DFT results

| crystal | symmetry | method | density [g/cm³] | cohesive energy [eV/atom] |
|---|---|---|---|---|
| EuCuTeF | P4/nmm | r²SCAN | 7.44 | 4.36 |